Crystal & Space group & Method & net spin moment [μB/atom] \\
\hline
CrPb$_{2}$ & P6$_{2}$22, no. 180 & LAK & 1.43 \\
Co$_{2}$Cu$_{3}$Au$_{3}$ & P2/m, no. 10 & r2SCAN meta-GGA & 0.49 \\